Calculated properties

Formula & Space group & System & Theory & Remark & Result \\
\hline
AgZnGaS3 & Cm & - & r2SCAN & - & lattice parameter along the a axis 12.93 Å; cell length b 3.799 Å; c-axis lattice parameter 5.665 Å \\
cesium copper carbide CsCuC2 & P42/mmc, #131 & P_C, 1 out of 16 & r2SCAN+D3(BJ)-ATM & - & total magnetic moment per cell 1 μB; maximum atom-resolved spin moment 0.262 μB \\
TlMnAsI6 & P312, #149 & (11-20) face, 7.3 Å slab & HSE06 & - & magnetization M 0.56 μB per atom \\
ZrSn4S4Se6 & P3m1, #156 & P_Se (site 4 of 6), 1 out of 18 & r2SCAN+D3(BJ)-ATM & doubtful: the moment doesn't fit the electron count, so bands are partly filled on this k-mesh & total magnetic moment per cell 0.750 μB; maximum atom-resolved spin moment 0.181 μB \\
intermetallic Ti2VMo5 & I4/mmm, #139 & Ta_V, 1 out of 4 & vdW-DF2 & - & mean density of states in a window of roughly ±0.4 eV centred on EF 1.016 states/eV per atom \\
sinoite (Si2N2O) & - & Rh_Si, 1 out of 12 & PBEsol & - & total magnetic moment per cell 1 μB; maximum atom-resolved spin moment 0.505 μB \\
CdHg2S2Se & C2 & neutral Cd interstitial, 24-atom cell, from the pure elements & SCAN+rVV10 & doubtful: it includes the strain energy of another functional's geometry & E_f 1.25 eV \\
Sr2Fe2OSe2F2 & I4/mmm, #139 & V_Sr (q = 0), 36-atom simulation cell, with respect to the elemental phases & PBEsol & - & E_f 4.88 eV \\
CsICl6 & R-3m & (11-20) surface, 5.0 Å film & HSE06 & - & ionisation energy 7.72 eV \\
intermetallic ZrCoPt2 & - & film with its surfaces parallel to the (100) planes, film thickness ca. 8 Å, Miller indices {110} referred to the underlying tetragonal lattice & PBEsol & - & mean density of states in a window of roughly ±0.2 eV centred on EF 0.920 states/eV per atom; electron spin polarization in an energy window around EF -38.47 %; maximum atom-resolved spin moment 1.789 μB \\
Na2SO3 & P-3, #147 & V_S (q = 0), supercell size: 36 atoms & PBEsol & - & total magnetic moment per cell 4 μB; maximum atom-resolved spin moment 1.161 μB \\
SrZrTeO6 & P312 & neutral Zr interstitial, 27-atom cell, from the pure elements & HSE06 & doubtful: it includes the strain energy of another functional's geometry & E_f -3.45 eV \\
Ti3C2Si & P63/mmc & Na substituting for Si, 1 in 8 & PBEsol & - & mean density of states in a window of roughly ±0.4 eV centred on EF 0.364 states/eV per atom \\
intermetallic Co3Pt3Ni2 & Immm, #71 & (010) face, 9.3 Å slab & r2SCAN & - & work function Φ 4.97 eV \\
Nb3Se4 & P63/m & (0001) surface, 8.6 Å film & r2SCAN & - & mean density of states in a window of roughly ±0.2 eV centred on EF 0.750 states/eV per atom \\
ordered Al0.6Ga0.4P & Imm2, #44 & - & PBEsol & - & mean atomic volume 20.3 Å³/atom \\